DFT results

formula & system & theory & smallest adsorbate–inhibitor H–H separation [Å] & h(Hf) of the precursor above the uppermost heavy atom of the unperturbed layer [Å] & Bader charge of the adsorbate [e] \\
\hline
clean Cu(111) surface & tetrakis(dimethylamido)hafnium adsorbed on a full inhibitor layer of butylamine (bound by BuNH2 → C4H10N* + ½ H2; 6.1 per nm²), cell footprint 1.48 nm² & r2SCAN+rVV10 & 2.32 & 4.4 & 0.01 \\